| crystal | symmetry | theory | result |
|---|---|---|---|
| ordered GeSe0.5S1.5 | Cm | r²SCAN+rVV10 | pressure coefficient dω/dp of the highest optical phonon 4.2 cm-1/GPa; −d ln ω_max/d ln V 0.11; lowest mode Grüneisen constant from 50 cm-1 upwards -0.3; bulk modulus (K) 11 GPa |
| DyPtAs | P63/mmc | r²SCAN | pressure coefficient dω/dp of the highest optical phonon 3.2 cm-1/GPa; −d ln ω_max/d ln V 1.69; lowest mode Grüneisen constant from 50 cm-1 upwards 1.3; bulk modulus (K) 117 GPa |
| Ru4Si3 | Pnma | r²SCAN | pressure coefficient dω/dp of the highest optical phonon 2.9 cm-1/GPa; −d ln ω_max/d ln V 1.77; bulk modulus (K) 243 GPa |
| SnCa | Cmcm | r²SCAN | pressure coefficient dω/dp of the highest optical phonon 7.9 cm-1/GPa; −d ln ω_max/d ln V 1.81; lowest mode Grüneisen constant from 50 cm-1 upwards 0.8; bulk modulus (K) 42 GPa |